Computed values

Q: What does DFT (r2SCAN) give for BaRh2InGa (space group P4/nmm)?
A: The elastic constant (C11) is 129 GPa, the elastic constant (C12) is 57.0 GPa, the elastic constant (C13) is 72.2 GPa, the elastic constant (C33) is 121 GPa, the elastic constant (C44) is 25.3 GPa and the elastic constant (C66) is 34.1 GPa.

Q: What does r2SCAN+rVV10 give for triclinic C₈H₈O₄Zn (space group #2)?
A: The elastic constant (C24) is -1.6 GPa, the elastic constant (C25) is -0.3 GPa, the elastic constant (C26) is 6.4 GPa, the elastic constant (C34) is 0.3 GPa, the elastic constant (C35) is -2.8 GPa and the elastic constant (C36) is -0.2 GPa.

Task: estimate the DFT (r2SCAN) result for monoclinic B₅Y₂ (space group #15).
Answer: elastic constant (C46) -31.6 GPa

Q: What does DFT (r2SCAN) give for orthorhombic CaGaRhY (space group #38)?
A: The elastic constant (C44) is 33.2 GPa, the elastic constant (C55) is 27.1 GPa and the elastic constant (C66) is 28.7 GPa.